| Crystal | Symmetry | System | Functional | Result |
|---|---|---|---|---|
| Br2Cl3Cs5 | Cmmm, orthorhombic | +2% uniaxial deformation along [010], cell otherwise fixed | PBEsol | mean nearest-neighbor separation 3.579 Å; d_min(Cl–first shell) 3.553 Å; distance from chlorine to the furthest atom in its first coordination sphere 3.645 Å |
| AlBrNNa | R3m, rhombohedral | same cell size and shape as CuAlNBr | PBE+D3(BJ) | mean nearest-neighbor separation 1.986 Å; average distance from the Na site to its 3 nearest neighbors 2.088 Å |